{"formula": "CaNiZn", "sg": "Pnma", "xc": "r2SCAN", "interband ε2 at 0.5 eV": 55, "interband ε2 at 0.75 eV": 41, "interband ε2 at 1 eV": 30, "interband ε2 at 1.25 eV": 30, "interband ε2 at 1.5 eV": 29, "interband ε2 at 2 eV": 18}
{"formula": "orthorhombic MgAg₂Ga₃", "sg": "Cmmm", "xc": "r2SCAN", "interband ε2 at 0.5 eV": 142, "interband ε2 at 0.75 eV": 106, "interband ε2 at 1 eV": 51, "interband ε2 at 1.25 eV": 39, "interband ε2 at 1.5 eV": 33, "interband ε2 at 2 eV": 14}
{"formula": "bcc thorium", "xc": "r2SCAN", "interband ε2 at 3 eV": 13, "interband ε2 at 5 eV": 3.4}
{"formula": "hexagonal SrInSi", "sg": "P6₃/mmc", "xc": "r2SCAN", "interband ε2 at 3 eV": 15, "interband ε2 at 5 eV": 5.4}
{"formula": "tetragonal VFeRh₂", "sg": "P4/mmm", "xc": "r2SCAN", "interband ε2 at 0.5 eV": 39, "interband ε2 at 0.75 eV": 32, "interband ε2 at 1 eV": 27, "interband ε2 at 1.25 eV": 33, "interband ε2 at 1.5 eV": 38, "interband ε2 at 2 eV": 48}
{"formula": "monoclinic La₆AsSe₂S₃", "sg": "C2/m", "xc": "r²SCAN+rVV10", "interband ε2 at 3 eV": 3.7, "interband ε2 at 5 eV": 5.5}
{"formula": "tetragonal Sc₂MgPd₄In", "sg": "P4/mmm", "xc": "r2SCAN", "interband ε2 at 0.5 eV": 62, "interband ε2 at 0.75 eV": 35, "interband ε2 at 1 eV": 23, "interband ε2 at 1.25 eV": 11, "interband ε2 at 1.5 eV": 5.7, "interband ε2 at 2 eV": 6.9}
{"formula": "orthorhombic YRhCu₄", "sg": "Cmmm", "xc": "r2SCAN", "interband ε2 at 0.5 eV": 100, "interband ε2 at 0.75 eV": 42, "interband ε2 at 1 eV": 31, "interband ε2 at 1.25 eV": 35, "interband ε2 at 1.5 eV": 34, "interband ε2 at 2 eV": 26}
{"formula": "trigonal La₂Pd₉Sn₄", "sg": "P-3m1", "xc": "r2SCAN", "interband ε2 at 0.5 eV": 88, "interband ε2 at 0.75 eV": 47, "interband ε2 at 1 eV": 42, "interband ε2 at 1.25 eV": 24, "interband ε2 at 1.5 eV": 14, "interband ε2 at 2 eV": 8.0}
{"formula": "orthorhombic Nb₄PtC₂", "sg": "Cmcm", "xc": "r2SCAN", "interband ε2 at 0.5 eV": 82, "interband ε2 at 0.75 eV": 70, "interband ε2 at 1 eV": 51, "interband ε2 at 1.25 eV": 40, "interband ε2 at 1.5 eV": 32, "interband ε2 at 2 eV": 22}
{"formula": "tetragonal ordered SrAg₂Sn₀.₅Ge₁.₅", "sg": "P-4m2", "xc": "r2SCAN", "interband ε2 at 3 eV": 10, "interband ε2 at 5 eV": 5.5}
{"formula": "orthorhombic Ca₂Rh₂Sn", "sg": "Immm", "xc": "r2SCAN", "interband ε2 at 0.5 eV": 33, "interband ε2 at 0.75 eV": 23, "interband ε2 at 1 eV": 15, "interband ε2 at 1.25 eV": 15, "interband ε2 at 1.5 eV": 13, "interband ε2 at 2 eV": 12}